{"formula": "2H-WSe2", "sg": "P63/mmc", "case": "Cl on Se's site next to Re on W's site, 2H polytype, at the measured lattice, charge 0", "xc": "DFT (r2SCAN)", "remark": "such values missed their lab check, which had only other elements", "initial-state Se 3d binding-energy shift from the perfect crystal (mean over 4 atoms 4.2 Å from the defect's centre) [eV]": 0.05, "initial-state W 4f binding-energy shift from the perfect crystal (mean over 2 atoms 4.3 Å from the defect's centre) [eV]": -0.02, "initial-state Se 3d binding-energy shift from the perfect crystal (mean over 2 atoms 4.7 Å from the defect's centre) [eV]": 0.09, "initial-state W 4f binding-energy shift from the perfect crystal (one atom 5.3 Å from the defect's centre) [eV]": 0.06}